wurtzite GaN, In-Mn pair (In_{Ga}–Mn_{Ga}), charge +2, spin 1, about C1 symmetry | HSE06 | total gallium spin population 0.10 electrons | total indium spin population 0.01 electrons | total manganese spin population 2.22 electrons | total nitrogen spin population -0.33 electrons